Crystal, Theory, Remark, Result
P-6m2 TaN(10-10) on P21/c Bi2O3(010), r²SCAN+rVV10, -, minimum distance across the interface d_min 1.85 Å; interface dipole 2.93 eV
vertical Ca(OH)₂/arsenene heterostructure of monolayers, r²SCAN+rVV10 with HSE06 band edges, this method failed a lab check: barrier for holes, valence band offset of the bottom layer with respect to the top layer 0.525 eV
R-3m TlErS2(0001) on I-42d AgInTe2(001), r²SCAN+rVV10 with HSE06 band edges, 4f levels left out, valence band offset of the film with respect to the substrate 1.04 eV; conduction band offset of the film with respect to the substrate 2.06 eV
MgH₂(100) [P4₂/mnm]/Ge(100) [Fd-3m] interface, r²SCAN+rVV10, -, interface separation energy 1.08 J m⁻²; minimum distance across the interface d_min 1.57 Å; interface dipole -0.493 eV
TiN(001) on ZrO2(111) (baddeleyite structure), r²SCAN+rVV10, this method failed a lab check: a work of adhesion's change between two substrates, work of interfacial separation per unit area 0.850 J m⁻²; adhesion energy W_ad (capped at twice the metal's surface energy) 0.852 J m⁻²; contact angle 121 °
Au(111) [Fm-3m]/InGaO₃(0001) [P6₃/mmc] interface, r²SCAN+rVV10, -, minimum distance across the interface d_min 2.29 Å; interface dipole 0.575 eV
film of Pt₃Mo on amorphous HfO₂, r2SCAN, a learned potential made the glass, work function of the separated electrode 4.89 eV; unrelaxed W_sep 1.80 J m⁻²
NiAl(111) [Pm-3m]/Al₂O₃(0001) [R-3c] interface, r²SCAN+rVV10, -, minimum distance across the interface d_min 1.81 Å; interface dipole 1.40 eV
ZnO(11-20) [P6₃mc] on BaCu₂O₂(100) [I4₁/amd], r²SCAN+rVV10 with HSE06 band edges, -, valence band offset of the film with respect to the substrate -0.937 eV; conduction band offset of the film with respect to the substrate -1.00 eV
Mg₂Ge(110) [Fm-3m] on GeS(001) [Pnma], r²SCAN+rVV10 with HSE06 band edges, -, valence band offset of the film with respect to the substrate 1.23 eV; conduction band offset of the film with respect to the substrate -0.0352 eV
NbSb₂(20-1) [C2/m]/LaNi₂(100) [Fd-3m] interface, r²SCAN+rVV10, -, interface separation energy 2.29 J m⁻²; minimum distance across the interface d_min 2.43 Å; contact potential difference Φ(film) − Φ(substrate) 1.38 eV
VNi₃(001) [I4/mmm]/NaMgAs(001) [P4/nmm] Schottky contact, r²SCAN+rVV10 with HSE06 band edges, this method failed a lab check: a barrier's change between two metals on one substrate, electron injection barrier 0.208 eV; hole injection barrier 1.55 eV
vertical WSTe/HfSeS heterostructure of monolayers, r²SCAN+rVV10 with HSE06 band edges, "unreliable, as it has next to no gap; this method failed a lab check: barrier for holes", valence band offset of the bottom layer with respect to the top layer -1.28 eV
F-43m AlP(110) on Fd-3m Bi2Sn2O7(110), r²SCAN+rVV10, -, interface separation energy 1.43 J m⁻²; minimum distance across the interface d_min 1.71 Å; interface dipole 0.763 eV
ZrS₂(0001) [P-3m1]/Rb₂S(111) [Fm-3m] interface, r²SCAN+rVV10, -, interface separation energy 0.333 J m⁻²; minimum distance across the interface d_min 3.22 Å; interface dipole 2.58 eV
CuPd(110)/baddeleyite-type HfO₂(111) stack, r²SCAN+rVV10, -, interface spacing 1.71 Å
"Cs₂O(10-14) [R-3m] on Si(100) [Fd-3m], fit 2", r²SCAN+rVV10 with HSE06 band edges, -, valence band offset of the film with respect to the substrate -0.108 eV; conduction band offset of the film with respect to the substrate 1.04 eV
SrZrO₃/PbSnO₃ heterojunction (substrate: PbSnO₃(001)), a dielectric-dependent hybrid+SOC, this method failed a lab check: barrier for electrons, conduction band offset of the second layer with respect to the first layer -1.87 eV
ML SnO on a Pd(100) electrode, r²SCAN+rVV10 with HSE06 band edges, "the sheet didn't stay whole; this method failed a lab check: a barrier's change between two contacts, against spectra", electron injection barrier 2.04 eV; hole injection barrier 1.95 eV
Sn(100)/SnO₂(101) stack, r²SCAN+rVV10, this method failed a lab check: a work of adhesion's change between two substrates, work of interfacial separation per unit area 1.28 J m⁻²; adhesion energy W_ad (capped at twice the metal's surface energy) 1.19 J m⁻²; contact angle 0 °
IrO₂(100) [P4₂/mnm]/CaO(100) [Fm-3m] interface, r²SCAN+rVV10, this method failed a lab check: work of separation, interface separation energy 0.649 J m⁻²
BaₓPb₁₋ₓSnO₃ (x = 0.5)/BaSnO₃ heterojunction (substrate: Ba₀.₅Pb₀.₅SnO₃(001)), a dielectric-dependent hybrid+SOC, this method failed a lab check: barrier for electrons, conduction band offset of the second layer with respect to the first layer -0.267 eV
Cu₃NbS₄(110) [P-43m] on Ge(110) [Fd-3m], r²SCAN+rVV10 with HSE06 band edges, -, valence band offset of the film with respect to the substrate -1.58 eV; conduction band offset of the film with respect to the substrate 0.332 eV
MnIr(101) [P4/mmm]/AuSn(10-10) [P6₃/mmc] interface, r²SCAN+rVV10, -, interface separation energy 2.51 J m⁻²; minimum distance across the interface d_min 2.61 Å; contact potential difference Φ(film) − Φ(substrate) 0.584 eV